Ti3Si5 (P-62m) (on the lattice of Sc3Si5) was studied in MS0, where its density of states within about 0.2 eV of the Fermi level equals 0.733 states/eV per atom.
Within PET-MAD-S 1.6+D3(BJ) (machine-learned potential), ordered In₀.₈₇₅Al₀.₁₂₅P (R3m, rhombohedral) (remark: without LO-TO splitting) is found to have a top optical phonon of 442 cm⁻¹.
Within PET-OMat-S (machine-learned potential), Sc₃As₂ (R-3m, rhombohedral) is found to have a lowest optical phonon at the zone centre (negative if imaginary) of 95.78 cm⁻¹.
Within DFT-PBEsol, LaTaN₂O (Ima2, orthorhombic) is found to have a mean electron mass of 0.37 electron masses.
Within DFT-PBEsol, Na₂AcLaSe₄ (P2/m, monoclinic) is found to have a lowest optical phonon at the zone centre (negative if imaginary) of 45.35 cm⁻¹, a mean electronic relative permittivity of 5.896 and a long-wavelength refractive index (mean over directions) of 2.428.
Na₂SnH₆ (Fm-3m, cubic) was studied in DFT-PBEsol, where its shear modulus (Hill average) equals 4.08 GPa, its Young's modulus (Hill average) equals 11.42 GPa, its elastic constant C11 equals 20.55 GPa, its elastic constant C12 equals 18.50 GPa, its elastic constant C44 equals 9.24 GPa and its Poisson's ratio (Hill average) equals 0.401.
Ge₂SiN₄ (Imma, orthorhombic) ((001) in-plane biaxial strain of -2.25%) was studied in DFT-PBEsol, where its volume equals 9.1 Å³ per atom.
Ag₂TlBSe₄ (I-4, tetragonal) was studied in DFT-HSE06, where its computed smallest direct gap equals 1.119 eV.